First-principles data

triclinic La3Zn8GaIn3 in #2 (middle dopant pair) was studied in DFT (r2SCAN), where its shortest distance between the two Ga atoms equals 3.205 Å.

triclinic Sc3Hf9Al22Ga2 in #1 (middle dopant pair) was studied in DFT (r2SCAN), where its shortest distance between the two Ga atoms equals 4.554 Å.